DFT results

α-cristobalite SiO2(101) surface with 4.9 single silanol groups per nm², band of the bend of OH bonded to Si (mixed with the Si-O stretch of OH bonded to Si; the lower in wavenumber of 2 such; 3 modes per cell) at the reacting site after the step Hf-O-H* + TiCl4 → Hf-O-TiCl3* + HCl (earlier: HfCl4 binds at O-H and loses Cl as HCl, then H2O replaces the grafted group's Cl with OH, releasing HCl (three times)), A_cell = 1.6 nm² / r2SCAN+rVV10 (remark: such values missed their lab check in r2SCAN+rVV10; the product may have lower forms) / intensity-weighted band centre (harmonic) 888 cm^-1 / harmonic wavenumber with deuterium substituted for hydrogen 721 cm^-1
4H-SiC, B on the Si site complexed with B on the Si site, 4H polytype, charge 0, C1 symmetry, local vibrational mode: the 4th highest of 4, mostly of atoms other than the defect's B and B, in a phonon gap / r²SCAN (remark: its lab check passed, but had no case like this) / ω_harm 679 cm^-1 / harmonic vibrational wavenumber after ¹¹B → ¹⁰B substitution at both B sites of the defect 681 cm^-1
amorphous InGaZnO4 with a surface OH density of 6.9 nm⁻², band of the wag of SiH2 bonded to N and O (mixed with the scissor of SiH2 bonded to N and O; one mode per cell) at the reacting site before the step O-H* + O-SiH2(NEt2)* → (O)2SiH2* + HNEt2 (earlier: SiH2(NEt2)2 binds at O-H and loses NEt2 as HNEt2), A_cell = 1.2 nm² / rev-vdW-DF2 (remark: such values missed their lab check in r2SCAN+rVV10; one small patch, and a learned potential made the glass) / harmonic vibrational wavenumber ν̃ 925 cm^-1
Ru(0001)-(2×2)-O (hcp hollow, 1/4 ML), band of the C-C stretch of CH bonded to two C and Ru (mixed with the bend of CH bonded to two C and Ru; the highest in wavenumber of 3 such; 3 modes per cell) at the reacting site after the step RuCp2 → C10H9Ru* + H* (RuCp2 dissociates at a C-H bond of a ring), A_cell = 1.0 nm² / r2SCAN+rVV10 (remark: such values missed their lab check in r2SCAN+rVV10; the product may have lower forms) / intensity-weighted band centre (harmonic) 1385 cm^-1 / harmonic wavenumber with deuterium substituted for hydrogen 1328 cm^-1
ZrO2(-111) (monoclinic, clean surface), band of the antisymmetric deformation of CH3 bonded to N (mixed with the umbrella of CH3 bonded to N; the higher in wavenumber of 2 such; 2 modes per cell) at the reacting site after the step SiMe3(NMe2) → SiMe3* + NMe2*, A_cell = 1.3 nm² / rev-vdW-DF2 (remark: such values missed their lab check in r2SCAN+rVV10; the product may have lower forms) / intensity-weighted band centre (harmonic) 1483 cm^-1
α-Al2O3(0001) surface without adsorbates, band of the antisymmetric deformation of CH3 bonded to Si (the lower in wavenumber of 2 such; 5 modes per cell) at the reacting site after the step SiMe3Cl → SiMe3* + Cl*, A_cell = 1.4 nm² / rev-vdW-DF2 (remark: such values missed their lab check in r2SCAN+rVV10; other bonds also changed, which the equation doesn't show; the product may have lower forms) / intensity-weighted band centre (harmonic) 1395 cm^-1
wurtzite AlN, Mg on the Al site complexed with B on the Al site, charge 0, Cs symmetry, local vibrational mode: the highest of 3, mainly a stretch of N-B / r²SCAN / ω_harm 1062 cm^-1 / ω_harm (defect B: ¹¹B → ¹⁰B) 1094 cm^-1 / ν̃_harm (¹⁴N → ¹⁵N at an N 1.47 Å from the defect B) 1051 cm^-1
β-Si3N4(0001) with surface densities of 6.0 nm⁻² for NH2 and 6.0 nm⁻² for NH, band of the Si-N stretch of NH2 bonded to Si (one mode per cell) at the reacting site before the step N-MoCl4* + NH3 → N-MoCl3(NH2)* + HCl (earlier: MoCl5 binds at N-H and loses Cl as HCl; one surface proton had also moved), A_cell = 1.5 nm² / r2SCAN+rVV10 (remark: such values missed their lab check in r2SCAN+rVV10) / harmonic vibrational wavenumber ν̃ 901 cm^-1 / harmonic wavenumber with deuterium substituted for hydrogen 860 cm^-1
HfZrO4 [Pc, #7], C on the O site complexed with C on the O site, polar orthorhombic phase, Hf and Zr in alternate (001) planes, charge +4, at a 4-fold site of O, C1 symmetry, local vibrational mode: the highest of 4, shared by the defect's C and C / HSE06 at r2SCAN's lattice (remark: its lab check passed, but had no case like this; the structure may be metastable in r2SCAN) / ω_harm 1529 cm^-1
clean Mo(110), band of the C-H stretch of CH2 bonded to three Mo (the lower in wavenumber of 2 such; one mode per cell) at the reacting site after the step Me* → CH2* + H* (earlier: Me is adsorbed alone), A_cell = 1.1 nm² / r2SCAN+rVV10 (remark: such values missed their lab check in r2SCAN+rVV10; the product may have lower forms) / harmonic vibrational wavenumber ν̃ 2462 cm^-1 / anharmonic frequency (Morse estimate) 2328 cm^-1 / harmonic wavenumber with deuterium substituted for hydrogen 1799 cm^-1
wurtzite GaN [P63mc], interstitial F next to interstitial F, charge -2, Cs symmetry, local vibrational mode: the 3rd highest of 3 found about its light atoms, shared by the defect's F and F, in a phonon gap / HSE06 at r2SCAN's lattice (remark: its lab check passed, but had no case like this) / ω_harm (72-site cell, 1 k-point) 355 cm^-1
cubic GaAs, N on the As site complexed with a Ga antisite on the As site, charge -2, Cs symmetry, local vibrational mode: the highest of 3 / PBEsol at r2SCAN's lattice / ω_harm (64-site cell, 1 k-point) 475 cm^-1
diamond cubic Si, substitutional N complexed with substitutional Al, charge -1, Cs symmetry, local vibrational mode: the highest of 2 / r²SCAN / ω_harm 746 cm^-1 / ω_harm (64-site cell, 1 k-point) 723 cm^-1 / harmonic vibrational frequency with the defect's ¹⁴N replaced by ¹⁵N 727 cm^-1
hexagonal La2O3 [P-3m1], Zr on La's site next to interstitial H, charge 0, C1 but nearly Cs symmetry, local vibrational mode: the 2nd highest of 5 / r²SCAN (remark: the structure may be metastable in r2SCAN) / ω_harm 932 cm^-1 / ω_harm (70-site cell, 1 k-point) 930 cm^-1 / ω_harm (defect H → D) 687 cm^-1